DFT results

We ran DFT-r2SCAN on a Ga atom (bonded to 4 O; 3.14 Å from the defect) at interstitial H (charge -1; as H on metal; nearest metals In at 1.8 Å, In at 2.8 Å, Zn at 3.1 Å, Ga at 3.1 Å and Zn at 3.3 Å) in amorphous InGaZnO$_{4}$ quenched at 270 K/ps (remark: not checked against measurements; a learned potential made the glass; usually not the lowest form at this charge; without the cell's charged background, about 0.2 eV higher per unit of positive charge; with the core hole its sign may differ) and found that its initial-state Ga 1s core-level binding energy shift relative to the Ga average in the defect-free film is 0.07 eV and its defect-induced initial-state shift in the Ga 1s binding energy of the same atom is 0.11 eV.
We ran r2SCAN+rVV10 on tetragonal (P42/nmc) Hf0.5Zr0.5O2 with S on 3.12% of the anion sites (stress-free, one quasi-random Hf16Zr16O62S2 cell) (remark: the tetragonal cell is distorted, and is tetragonal only on average) and found that its average effective coordination number of Hf is 6.3, its d$_{mean}$(Hf), bond length is 2.128 Å, its average effective coordination number of Zr is 6.2, its d$_{mean}$(Zr), bond length is 2.147 Å, its average effective coordination number of O is 3.2 and its d$_{mean}$(O), bond length is 2.135 Å.
We ran HISS + transition-state theory with a kT/h prefactor on a Si dangling bond backed by two C and one N near the nitrided SiO$_{2}$/4H-SiC(11$\bar{2}$0) interface (0.6 Å into the 4H-SiC from interface 1, total charge 0, reaction: Si-H → bare Si + H on a nearby anion) (remark: one path at one site in one model; the same calculation in HSE06 missed its lab check) and found that its log10 k$_{f}$ (k$_{f}$ in s⁻¹, ZPE-corrected) at 125 °C is -26.4 and its log10 k$_{f}$ (k$_{f}$ in s⁻¹, ZPE-corrected) at 400 °C is -10.1.
We ran DFT-r2SCAN on a metal with a share of the trapped electrons at an O vacancy holding one H (charge -1; with two electrons trapped on metals) in a-InGaZnO (In:Ga:Zn = 3:2:1) (remark: such values missed their lab check, which had only other elements; a learned potential made the glass; most sites may ionize in a larger cell; some sites include a lasting rearrangement of the glass; most sites are probably less stable than at charge +1) and found that its mean magnitude of the ¹¹⁵In quadrupolar coupling constant C_Q over 9 sites where that atom is In is 267 MHz, its minimum magnitude of the ¹¹⁵In quadrupolar coupling constant C_Q over 9 In sites is 134 MHz, its highest absolute value of C_Q(¹¹⁵In) across 9 sites occupied by indium is 422 MHz and its 1σ spread in the magnitude of C_Q(¹¹⁵In) across 9 In sites is 98 MHz.
When the reaction O-H* + Ru(tmm)(CO)3 → O-Ru(CO)3(tmm·H)* (Ru(tmm)(CO)3 = tricarbonyl(trimethylenemethane)ruthenium) at a full inhibitor layer of ethanol (bound by EtOH + OH* → C2H5O* + H2O; 5.4 per nm²), less one molecule per cell, on a-Al$_{2}$O$_{3}$ with a surface OH coverage of 7.2 per nm² (1.11 nm² cell, gas at 10 Pa) is calculated with transition-state theory on r2SCAN+rVV10 (remark: not checked against measurements; one patch of a glass that a learned potential made; the slab has a lower form; with estimated vibrations), the base-10 logarithm of the Arrhenius A factor for reaction from the adsorbed precursor state in s⁻¹ at 250 °C is 13.1 and the log10 k$_{fwd}$ (k$_{fwd}$ in s⁻¹, adsorbed reactant) at 250 °C is -15.6.
We ran transition-state theory on optB88-vdW//r2SCAN+rVV10 on the reaction [C2H3O2]* + MoO2Cl2 → Cl* + [C2H3O2]MoO2Cl at a full inhibitor layer of acetic acid (bound by AcOH + NH2* → C2H3O2* + NH3; 4.3 per nm²), less one molecule per cell, on amorphous Si$_{3}$N$_{4}$ with 4.3×10¹⁴ cm⁻² NH$_{2}$ and 4.3×10¹⁴ cm⁻² NH (1.16 nm² cell, gas at 10 Pa) (remark: not checked against measurements; from a constrained structure, not a true saddle; its edge-sharing tetrahedra may be unusually reactive; one patch of a glass that a learned potential made; the slab has a lower form; with estimated vibrations) and found that its log10 k$_{fwd}$ (k$_{fwd}$ in s⁻¹, adsorbed reactant) at 400 °C is -0.9.
We ran r2SCAN+rVV10 on the (10$\bar{1}$0) surface of wurtzite ZnO with 3.0 HF per nm² adsorbed on the bare surface (1.34 nm² cell) and found that its mean Bader charge of added F bonded to 1 Zn is -0.76 e and its r(F-Zn), average bond length for added F atoms bonded to 1 Zn is 1.862 Å.
We ran r2SCAN + Kubo-Greenwood on PBEsol geometries on Ni randomly substituted for Si in NiSi$_{2}$ (nickel disilicide) [Fm$\bar{3}$m] (12.1 per 100 lattice sites, or 18% of the Si sites, atoms at rest, averaged over directions) (remark: not checked against measurements) and found that its ρ$_{0}$ is 68.8 μΩ-cm and its specific residual resistivity of the defects ρ$_{0}$/c is 5.7 μΩ cm per % of sites.
We ran ωB97M-V without VV10//ωB97X-D3(BJ) on gaseous SiF2Cl (name: chlorodifluorosilyl radical) and found that its electric dipole moment is 1.08 D.
We ran ωB97M-V/C-PCM//B3LYP-D4 on the aqueous cleavage of the Si-C bond of SiF3-CH(SiH3)2 (a cluster model of SiC or SiCO) by HF (3 further explicit waters, etchant at 1 mol/L, associative path) (remark: this method missed its lab check) and found that its free energy of the pre-reaction complex with respect to the isolated reactants at 25 °C is 36.0 kJ/mol, its ΔG at 25 °C from the separated reactants to the first transition state (Si–F bond formation with hydrogen transfer) is 39.7 kJ/mol, its Gibbs free energy of the intermediate (adduct) relative to the separated reactants at 25 °C is 24.1 kJ/mol, its Gibbs energy of the second transition state relative to the separated reactants (Si-O forms, Si-C breaks and 2 H transfers, 25 °C) is 155.8 kJ/mol and its Gibbs energy ΔG of the post-reactive complex relative to the reactants at infinite separation (25 °C) is -46.9 kJ/mol.
When a Ga atom (with a share of the trapped electrons; neighbours O at 1.84, 1.92 and 1.94 Å; nearest metal Ga at 2.47 Å; 1.61 Å from the defect) at an O vacancy (charge 0; the missing O was bonded to 3 Ga; nearest metals Ga at 1.6 Å, Ga at 1.6 Å, Ga at 2.4 Å, Ga at 3.2 Å and Zn at 3.4 Å) in a-InGaZnO (In:Ga:Zn = 1:2:1) is calculated with HSE06 ΔSCF on r2SCAN geometries (remark: not checked against measurements; a learned potential made the glass), the Ga 2p binding energy relative to the average for gallium in the defect-free film is -0.39 eV.
When a Ga atom (bonded to 5 O; 3.55 Å from the defect) at an O vacancy holding one H (charge +1; as H on metal; the missing O was bonded to 1 In, 1 Ga and 1 Zn; nearest metals Ga at 1.8 Å, Zn at 1.9 Å, In at 2.2 Å, In at 3.5 Å and Ga at 3.5 Å) in a-InGaZnO (In:Ga:Zn = 2:1:2) is calculated with DFT-r2SCAN (remark: not checked against measurements; a learned potential made the glass; without the cell's charged background, about 0.2 eV higher per unit of positive charge; with the core hole its sign may differ), the initial-state Ga 1s core-level binding energy shift relative to the Ga average in the defect-free film is 0.20 eV and the defect-induced initial-state shift in the Ga 1s binding energy of the same atom is -0.01 eV.